Computed values

We ran PBEsol on HSE06 geometries on S incorporated on the O sublattice in α-quartz silicon(IV) oxide [P3_221] (charge +1, spin 1/2, about C1 symmetry, nucleus: O with 2 Si at 1.58 to 1.63 Å, 3.01 Å from the atom with the most spin) and found that its Fermi contact hyperfine coupling a_iso of ¹⁷O is -1.02 MHz, its b(¹⁷O) in A∥ = a + 2b is -7.10 MHz, its ¹⁷O quadrupolar coupling constant CQ is -4.99 MHz and its ∫(ρ↑ − ρ↓) dV over the atom's Voronoi cell is 0.043 electrons.
When N incorporated on the O sublattice in ferroelectric orthorhombic hafnium dioxide (charge +2, spin 1/2, on the O site with 3 Hf at a mean 2.10 Å, about C1 symmetry, nucleus: O with 1 N at 1.39 Å and 3 Hf at 2.21 to 2.42 Å, 1.39 Å from the atom with the most spin) is calculated with r2SCAN on HSE06 geometries (remark: the electron may be partly the host's own; in a test radical the isotropic part was over 25% off the all-electron value), the Fermi contact hyperfine coupling a_iso of ¹⁷O is -23.2 MHz and the b(¹⁷O) in A∥ = a + 2b is -23.5 MHz.